Calculated properties

formula	symmetry	system	theory	remark	result
AlN	-	gold incorporated on the aluminum sublattice, charge +1, spin 3/2, about C3v symmetry, nucleus: Al with 4 N at 1.88 to 1.89 Å, 3.14 Å from the atom with the most spin, mean of 3 alike	r2SCAN on HSE06 geometries	-	²⁷Al CQ 3.41 MHz; Voronoi spin population of the atom 0.004 electrons
an O vacancy holding one H in amorphous In-W oxide (In:W = 5:1)	-	mean over sites	r2SCAN meta-GGA	a learned potential made the glass; not checked against measurements; the RPA puts such levels lower in energy; single trapped electrons weren't searched, and may be lower in hybrids; some of its traps are shallow in r2SCAN, and may ionise in a larger cell	transition level (1+/1-) below Ec -0.60 eV; CTL (+1/-1) depth from the CBM, including any downhill hop at each charge -0.71 eV
gaseous PH2Cl	-	name: chlorophosphine	binary-encounter-Bethe (BEB) theory on G0W0 levels//ωB97X-D3(BJ)	not checked against measurements	incident electron energy at maximum ionization cross section 64 eV
amorphous Ga-Zn oxide (Ga:Zn = 5:1)	-	O atom (neighbours Ga at 1.85 Å (which has 4 O), Ga at 1.87 Å (4 O), Zn at 2.00 Å (4 O)), defect-free, quenched sample 7, 1 eV broadening, energy scale calibrated to ZnO's measured peak	LAK with a full core hole on r2SCAN geometries	not checked against measurements; a learned potential made the glass	σ_peak (O K-edge absorption, 1st of 2 peaks) 1.34 Mb; absolute height of the 2nd of 2 peaks in the oxygen K-edge absorption spectrum 0.63 Mb
amorphous In-Ga-Zn oxide (In:Ga:Zn = 10:1:1)	-	In atom (neighbours O at 2.10, 2.11, 2.23 and 2.51 Å; H at 1.79 Å; nearest metal In at 3.30 Å; 1.79 Å from the defect) at interstitial H (charge -1; as H on metal; nearest metals In at 1.8 Å, Ga at 2.3 Å, In at 2.9 Å, In at 2.9 Å and In at 3.7 Å)	r2SCAN ΔSCF	not checked against measurements; a learned potential made the glass; usually not the lowest form at this charge; without the cell's charged background, about 0.2 eV higher per unit of positive charge	EB(In 3d) − ⟨EB(In 3d, defect-free film)⟩ -0.33 eV
elementary step Al(CH3)2Cl* → Al(CH3)2* + Cl* on CoAl(110) (Al/Co termination, CH2CHCH2 precoverage 3.3 nm⁻²)	-	0.91 nm² surface supercell	harmonic transition-state theory on RPBE//rev-vdW-DF2	the barrier may be too high, as the path starts above the reactants' lowest state; the layer rearranges into a higher form than its reference, and a lower one may exist; no saddle, and the path may rise further; may be too fast, as any rise to the separated fragments isn't counted	log₁₀ of the reaction probability per gas-surface collision at 300 °C, without blocking by the layer -13.9
the aqueous cleavage of the Si-Si bond of SiH3-SiH3 (a cluster model of silicon) by water	-	1 further explicit water, in pure water, direct path with no adduct	ωB97M-V/C-PCM//B3LYP-D4	this method missed its lab check; the change with temperature is unreliable	log10 of the pseudo-first-order Eyring rate constant per bond in s⁻¹ at 80 °C in pure water -11.4; log10 of the pseudo-first-order Eyring rate constant per bond in s⁻¹ at 160 °C in pure water -8.0
amorphous oxide of Ga and Zn in the atomic ratio 1:1	-	O atom (bonded to 2 Ga and 1 Zn; 2.79 Å from the defect) at an O vacancy holding one H (charge +1; as H on metal; the missing O was bonded to 2 Ga and 1 Zn; nearest metals Ga at 1.8 Å, Ga at 2.7 Å, Zn at 3.0 Å, Zn at 3.5 Å and Ga at 3.6 Å)	r2SCAN meta-GGA	not checked against measurements; a learned potential made the glass; without the cell's charged background, about 0.2 eV higher per unit of positive charge; with the core hole its sign may differ	initial-state O 1s binding energy relative to the average for oxygen in the defect-free film 0.45 eV; initial-state O 1s core-level shift (CLS) from the same atom's binding energy in the pristine structure 0.36 eV
amorphous oxide of In and Zn in the atomic ratio 2:1	-	O atom (bonded to 3 In and 1 Zn; 3.25 Å from the defect) at an O vacancy holding one H (charge -1; as H on metal; the missing O was bonded to 2 In and 2 Zn; nearest metals Zn at 2.1 Å, Zn at 2.2 Å, In at 2.5 Å, In at 2.5 Å and In at 3.2 Å)	r2SCAN meta-GGA	such values missed their lab check; a learned potential made the glass; the structure isn't a minimum in HSE06; it may ionize in a larger cell; metals trap two of the electrons, and in HSE06 such forms are almost never as stable as charge +1; includes a lasting rearrangement of the glass	¹⁷O QCC (C_Q) 1.97 MHz; asymmetry parameter of the nuclear quadrupole interaction 0.53
amorphous oxide of In and Ga in the atomic ratio 3:1	-	Ga atom (bonded to 5 O; 2.49 Å from the defect) at an O vacancy holding one H (charge -1; as H on metal; the missing O was bonded to 3 In and 1 Ga; nearest metals In at 2.1 Å, In at 2.2 Å, Ga at 2.5 Å, In at 2.7 Å and In at 3.6 Å)	r2SCAN meta-GGA	not checked against measurements; a learned potential made the glass; it may ionize in a larger cell; metals trap two of the electrons, and in HSE06 such forms are almost never as stable as charge +1; without the cell's charged background, about 0.2 eV higher per unit of positive charge; with the core hole its sign may differ	initial-state Ga 1s binding energy relative to the average for gallium in the defect-free film 0.44 eV; initial-state Ga 1s core-level shift (CLS) from the same atom's binding energy in the pristine structure 0.31 eV
reaction Ir(CH2CHCHCH2)(Cp)* → Ir(cyclo[CCHCHCHCH])(CH2CHCHCH2)* + H* on Ir(100)	-	-	harmonic transition-state theory on RPBE//rev-vdW-DF2	an adsorbate's ring lies on the surface, and has nearly left its metal	300 °C reverse rate constant per site at unit coverages, log10(k/s⁻¹) -19.0
Mo(110)(2×1)-O at half-monolayer coverage, threefold-hollow sites	-	one impact of a neutral 50 eV Ar atom, normal incidence, impact parameters 0.72 Å to O (1.1 Å above the surface) and 0.97 Å to Mo (0.1 Å below), slab at 0 K, depth measured from the topmost host atom, positive inward	r2SCAN molecular dynamics	one trajectory, not a mean	E_kin,slab(t = 387.8 fs) 7.24 eV
amorphous oxide of In and Ga in the atomic ratio 1:5	-	O atom (bonded to 3 Ga; 3.16 Å from the defect) at an O vacancy with one H 3.2 Å away (charge -1; as H on metal; the missing O was bonded to 3 Ga; the metals nearest to the vacant site are Ga at 1.6 Å, In at 1.8 Å, Ga at 2.1 Å, Ga at 3.1 Å and Ga at 3.4 Å)	r2SCAN meta-GGA	such values missed their lab check; a learned potential made the glass; metals trap two of the electrons, and in HSE06 such forms are almost never as stable as charge +1	¹⁷O QCC (C_Q) 5.27 MHz; asymmetry parameter of the nuclear quadrupole interaction 0.23
monoclinic HfO2	P21/c	Ag on Hf's site, charge 0, spin 1/2, about C1 symmetry, nucleus: Ag with 4 O at 1.94 to 2.01 Å, part of the defect, 3.0 Å from the atom with the most spin	DD-PBE0 on HSE06 geometries	transition-metal guests' couplings missed their lab check	isotropic component of the silver-107 hyperfine tensor 2.23 MHz; axial component b of the ¹⁰⁷Ag hyperfine tensor (A∥ = A_iso + 2b) -0.48 MHz
an extra W atom in amorphous LaAlO3	-	charge +1, Fermi level at mid-gap, mean over cells' lowest sites	r2SCAN meta-GGA	not checked against measurements; a learned potential made the glass	solution energy with bulk tungsten as the reference state 3.86 eV; solution energy (atomic W reference) -4.06 eV
oxygen vacancy in amorphous indium–aluminum oxide (In:Al atomic ratio 2:1)	-	-	HSE06 (relaxed in HSE06)	a learned potential made the glass; not checked against measurements; the RPA puts such levels lower in energy; leaves out sites that trap nothing; some of its traps are shallow in r2SCAN, and may ionise in a larger cell	σ of ε(+2/0) over sites 0.42 eV; standard deviation among sites of the charge-state transition level (+2/0), after any energetically downhill hop in either charge state 0.22 eV; σ of ε(+2/0) over sites, both charges on the same site 0.26 eV
CH3 adsorbed on the Ru(10-15) surface precovered with 8.9 × 10^14 O atoms/cm²	-	1.35 nm² surface supercell	rev-vdW-DF2	the layer rearranges into a higher form than its reference, and a lower one may exist; the search may have missed a lower arrangement of the layer	d_min(C–Ru), adsorbate C to surface Ru 2.14 angstrom; d_max(C-H) within the adsorbate 1.13 angstrom
MgZnO2 in space group Pmc2₁ doped to 1.3×10²¹ cm⁻³ with Nb on the Mg sublattice (6.25% of sites)	-	periodically doped ordered alloy, neutral impurities, r2SCAN cell parameters from before doping, excluding SOC	LAK on r2SCAN geometries	not checked against measurements	ΔE_VBM (doped minus undoped, host cores aligned) -0.058 eV; VBM spectral weight 93 %; Nb character of the VBM 0.3 %; spin splitting at the top of the valence band (E_minority − E_majority) 0.007 eV; host-core-aligned shift of the conduction band minimum (CBM) with doping -0.051 eV; conduction-band-edge spectral weight after doping 96 %
reaction Co(tmeda)Cl2* → Co(tmeda)Cl* + Cl* on Co/Si-terminated CoSi(100) precovered with 14.1 Si per nm²	-	1.56 nm² cell, tmeda: tetramethylethylenediamine	optB88-vdW//rev-vdW-DF2	the same calculation in rev-vdW-DF2 missed its lab check on clean surfaces' barriers; the surface itself rearranges; the clean surface was searched harder than the layer; it binds differently on the clean surface	transition-state energy relative to that on the clean surface, both referenced to the gas phase 1.29 eV
a-In–Ga–Zn–O with cation ratio In:Ga:Zn = 3:2:1	-	O atom (bonded to 2 In and 1 Ga; 3.11 Å from the defect) at an O vacancy holding one H (charge -1; as H on metal; the missing O was bonded to 2 In and 1 Ga; nearest metals Ga at 1.7 Å, In at 1.8 Å, In at 2.2 Å, Ga at 3.1 Å and Ga at 3.4 Å)	HSE06 on r2SCAN geometries	such values missed their lab check; a learned potential made the glass; it may ionize in a larger cell; metals trap two of the electrons, and in HSE06 such forms are almost never as stable as charge +1	¹⁷O QCC (C_Q) 4.79 MHz
AlN2Ti	I4_1/amd	tantalum in an interstitial position, ordered alloy	PBEsol on r2SCAN geometries	not checked against measurements; it pushes an atom of Al off its site	E_sol(Ta) vs. bulk Ta 8.35 eV
amorphous In-Ga-Zn oxide (In:Ga:Zn = 1:4:1)	-	O atom (of a hydroxyl; neighbours Ga at 1.87 Å (which has 4 O), In at 2.24 Å (6 O), Zn at 2.49 Å (4 O); H at 0.973 Å; 0.97 Å from the defect) at interstitial H (charge +1; as a hydroxyl; nearest metals Ga at 2.3 Å, Ga at 2.6 Å, In at 2.7 Å, Zn at 3.0 Å and Ga at 3.2 Å)	r2SCAN with a full core hole	such values missed their lab check; a learned potential made the glass	O K-edge XAS onset shift vs. the same atom in the defect-free structure 2.28 eV; shift in the center of gravity of the O K-edge absorption relative to the same atom without the defect 1.02 eV
AlNi	Pm-3m	vacancy-mediated osmium diffusion, solute Os substituted for Al plus an Al vacancy as the starting pair, whose minimum-energy configuration has Os on the Ni site, rich conditions bounded by the pure elements or by vacancies forming spontaneously, ignoring competing phases	RPBE on r2SCAN geometries	the same calculation in r2SCAN missed its lab check; a lower, disordered structure isn't counted; an upper bound; diffusion in real samples may be far faster	diffusion activation energy at the equilibrium vacancy concentration under Ni-rich conditions 2.36 eV; diffusion activation energy at the equilibrium vacancy concentration under Al-rich conditions 3.40 eV
clean Ge(001)-(2×1) surface	-	reaction Si3H8(g) → SiH(SiH3)2* + H* (dissociative adsorption; SiH(SiH3)2 goes to the Sn atom and H to the Ge atom) at neighbouring atoms of two dimers in one row (bare Ge and bare Sn), surface cell area 2.56 nm²	rev-vdW-DF2//r2SCAN+rVV10	r2SCAN+rVV10 missed its lab check on barriers; a state with two lone dangling bonds may have a lower, spin-polarized form	activation energy from the adsorbed state 0.68 eV; apparent barrier referenced to separated reactants 0.07 eV; reverse activation barrier Ea(rev) 1.21 eV; Ea,overall (largest energy increase from any state to a later one) 0.68 eV
the transition state for diffusion of N into the ferromagnetic Co(0001) surface	-	the most weakly bound atom of an adsorbed layer of 10.5 N atoms/nm² (5 per cell), with the others left on the surface, between its most stable site on the surface and that up to 2.15 Å deep	rev-vdW-DF2	-	wavenumber ν̃ of the lower of two localised N modes across the path in a static lattice 733 cm^-1; N local vibrational mode (LVM) frequency, higher of two normal to the migration path, host frozen 883 cm^-1
bare GaAs(110)	-	O atom (bonded to Ru) of intact adsorbed RuO4, coverage 0.74 per nm²	r2SCAN+rVV10	partly dissociated, with a bond stretched by over 18%; a bond of the surface opens	r(O-Ru) 1.65 angstrom; vertical position with respect to the top non-H surface atom prior to adsorption 2.8 angstrom
B on Si's site near the interface of SiO2 on Si(001) (model 2)	-	2.8 Å from interface 1 on the Si side	HISS	one site in one model; shallow levels aren't counted; includes a wider rearrangement of the stack	Fermi-level-independent charge state within the band gap of Si -1 e
reaction Al(N(CH3)2)I* → Al(N(CH3)2)* + I* on Al/Cu-terminated θ-CuAl2(101)	-	-	harmonic transition-state theory on RPBE//rev-vdW-DF2	the surface itself rearranges	log10 k_fwd (s⁻¹) at 200 °C 9.0; log10 k_fwd (s⁻¹) at 300 °C 9.6; log10 k_fwd (s⁻¹) at 400 °C 10.0; 300 °C reverse rate constant per site at unit coverages, log10(k/s⁻¹) 9.9
Pca2_1 HfO2 (111) slab in vacuum (6 cation layers)	-	polar axis c, with 1 × (OH⁻ added on the positive face and H⁺ added on the negative face), doped with 1 Ti for Hf per 45 Å² cell, dopants in the outermost cation layer at the polarization's negative face	r2SCAN+rVV10	not checked against measurements	mean doping-induced bond-vector change in cation layer 1 from the positive polar face 0.00 angstrom; mean doping-induced bond-vector change in cation layer 2 from the positive polar face 0.00 angstrom; mean doping-induced bond-vector change in cation layer 3 from the positive polar face 0.00 angstrom; mean doping-induced bond-vector change in cation layer 4 from the positive polar face 0.01 angstrom; mean doping-induced bond-vector change in cation layer 5 from the positive polar face 0.02 angstrom; mean doping-induced bond-vector change in cation layer 6 from the positive polar face 0.10 angstrom
Si on Hf's site near the interface of Hf0.5Zr0.5O2/SiO2 on Si(001)	-	0.7 Å into the amorphous Hf0.5Zr0.5O2 from interface 2, the first interface of SiO2 with Hf0.5Zr0.5O2, at a site bonded to 6 O, Fermi level at the VBM of Si, against Si and hcp Hf	HISS	one site in one model; not converged with the cell's size; a hybrid's energy for a metal is a doubtful reference; not checked against measurements	formation energy for a defect charge of 0 2.50 eV
(0001)-oriented β-Si3N4 with surface concentrations of 6.0 × 10¹⁴ OH/cm² and 6.0 × 10¹⁴ NH/cm²	-	surface O atom (bonded to Si; accepting 3 H bonds from N; level with the adsorbate-free surface's top heavy atom) beside reacted Ta(NtBu)(NEt2)3 (turned into C16H40N4Ta (with H from the slab, with no bond to the surface)), areal coverage of 0.67 per square nanometer	r2SCAN on r2SCAN+rVV10 geometries	the surface is metastable, as it has a lower form; other products may be lower	Bader effective charge of oxygen in the ground state -1.54 e; QTAIM charge of O in the presence of the core hole, including the hole's charge -0.88 e
first transition state in the aqueous cleavage of the Si-O bond of Si(CH2CH2CF3)(OH)2-OSiH3 (a cluster model of a low-k film or a silane's monolayer) by water	-	3 further explicit waters, in pure water, associative path; at this point: Si-O forms and 2 H transfers	ωB97M-V/SMD//B3LYP-D4	-	Wiberg bond index of the Si–O bond to the leaving group 0.55; central Si atomic charge (IAO) 1.77 e; partial charge on the leaving oxygen from intrinsic atomic orbital analysis -1.04 e; Wiberg bond index of the forming Si–O bond 0.49